First-principles data

Calculations on ordered Ba0.5Sr0.5HfO3 in R3m with SevenNet-0 (machine-learned potential) yield a volume of 14.5 Å³/atom.
With DFT-PBEsol, we obtain for CuHg2GaSe4 in C2 a volume of 25.1 Å³/atom.
With DFT-HSE06, we obtain for WRhNi2 in P4/mmm (on the lattice of TaRhNi2) a transverse elastic wave velocity in the polycrystal of 2.294 km/s and a Debye temperature derived from elastic moduli of 328.9 K.
With DFT-PBEsol, we obtain for a two-dimensional structure of AmOI (remark: doubtful) an E_vac − EF of 5.25 eV.
Calculations on Ga2AlB2As5 in Cm with B3PW91 yield a computed minimum direct band gap of 1.654 eV.
Calculations on GaVO4 in Pnc2 with DFT-r2SCAN yield a ΔHf of -2.29 eV atom⁻¹.
With MACE-MPA-0+D3(BJ) (machine-learned potential), we obtain for ordered CsRbTe0.5Se0.5 in P21/m a ΔHf of -1.06 eV atom⁻¹.
With PBEsol+DMFT, we obtain for CdI2-type vanadium ditelluride (+3% biaxial strain in the (0001) plane) a computed band-gap energy of 0.00 eV.
Calculations on TiRuNi3Al3 in Amm2 (+1.6% uniaxial strain along [100]) with DFT-r2SCAN yield a lattice parameter along the a axis of 4.219 angstrom, a unit cell dimension b of 8.414 angstrom, a lattice parameter c of 5.706 angstrom, a crystal density of 6.656 g/cm3, an avg. NN distance rNN of 2.523 angstrom and a shortest Ti nearest-neighbour distance of 2.522 angstrom.
Calculations on Sr2Zr2N5 in P4/mmm with DFT-PBEsol yield a ΔHf of -0.91 eV atom⁻¹.
Calculations on CsSnTe2 in I4/mcm with DFT-r2SCAN yield a volume of 40.9 Å³/atom.
Calculations on Nb2W2CN2 in Imm2 with SevenNet-0 (machine-learned potential) (remark: without LO-TO splitting) yield an ω_max(Γ) of 581 1/cm.
Calculations on ordered KSnAs0.5Sb0.25P0.25 in Cm with DFT-r2SCAN yield a computed minimum direct band gap of 0.723 eV.
With r2SCAN+D3(BJ), we obtain for YZnPSe in R-3m (remark: doubtful) an average electron effective mass of 0.37 m0.
Calculations on Ga3AlNAs3 in Pmm2 with DFT-PBEsol yield a near-Fermi-level density of states (DOS, window half-width ≈ 0.2 eV) of 0.041 states/eV per atom.
With DFT-HSE06, we obtain for C8H24N6NiO4 in P-1 (remark: doubtful) an average electron effective mass of 5.56 m0.
With SevenNet-0 (machine-learned potential), we obtain for Ag2CuSiO4 in I-4 (remark: without LO-TO splitting) an ω_max(Γ) of 790 1/cm.
Calculations on LaInSeTe in R3m with DFT-r2SCAN yield a volume of 34.8 Å³/atom.
Calculations on Cl in Pbca (at 6 GPa) with HSE12s yield a computed band-gap energy of 3.61 eV.
Calculations on AuCl3 in P21/c (-1.5% uniaxial strain along [100]) with GW (G0W0@r2SCAN) yield a computed band-gap energy of 3.56 eV.
With DFT-r2SCAN, we obtain for AgSn2Se3 in Immm (+2% biaxial strain in the (001) plane, other dimensions held) an avg. NN distance rNN of 2.935 angstrom, a shortest Sn nearest-neighbour distance of 2.936 angstrom and a distance from Sn to its farthest first-shell neighbor of 2.950 angstrom.
With DFT-r2SCAN, we obtain for Na2Ba2UO2S4 in P-1 (+3.6% uniaxial strain along [001]) a computed minimum direct band gap of 1.410 eV.
Calculations on Ti6RuTeSe in P-6 with revTPSS yield a near-Fermi-level density of states (DOS, window half-width ≈ 0.2 eV) of 1.031 states/eV per atom.
With DFT-r2SCAN, we obtain for WPd2NiGe2 in P-4m2 (at 6 GPa) a volume of 14.4 Å³/atom.
With rev-vdW-DF2, we obtain for Ge3Ga2Te6 in R-3m a ΔHf of -0.13 eV atom⁻¹.
Calculations on Sr3Y2MoO9 in P-3m1 (on the lattice of Ba3Y2MoO9) with GW (G0W0@r2SCAN) yield a computed band-gap energy of 3.55 eV.
Calculations on Cs2MoCl4IBr in I4mm with BEEF-vdW yield a computed band-gap energy of 0.00 eV.
With AM05, we obtain for Li2MgI4 in Cmmm a volume of 30.9 Å³/atom.
Calculations on SrRuTeO6 in P312 with DFT-HSE06 yield a hole conductivity effective mass (directional harmonic mean) of 2.386 m0 and a max. atomic spin moment ms of 1.578 Bohr magnetons.
With DFT-r2SCAN, we obtain for Ni3ZnO7 in R-3 a volume of 10.1 Å³/atom.
With DFT-PBEsol, we obtain for Ni2V2O7 in C2/c (on the lattice of Zn2V2O7) (remark: doubtful: the gap is so narrow that the bands may be inverted) an average electron effective mass of 2.57 m0.
Calculations on Sn4S4SeTe3 in P3m1 (+1% biaxial strain in the (0001) plane) with HSE06+D3(BJ) yield a near-Fermi-level density of states (DOS, window half-width ≈ 0.4 eV) of 0.144 states/eV per atom.